First-principles data

Calculations on Rh(CH₂CHCH₂)₃/AlCl₃/H₂ thermal ALD of RhAl (dosed in that order) on Al/Rh-terminated RhAl(110) (doses: 10 Pa for 2 s then 100 Pa for 10 s then 100 Pa for 10 s, with 5 s purges) with a mean-field microkinetic model on r2SCAN+rVV10//rev-vdW-DF2 (worse than guessing on published processes) (remark: this model missed its lab check; the model has no sink for the precursor's carbon, so any that stays limits growth; self-limited growth, off the film's composition) yield a net Al deposition per ALD cycle at 200 °C of 0.074 atoms/nm² and a net Rh deposition per ALD cycle at 200 °C of 2.0 atoms/nm².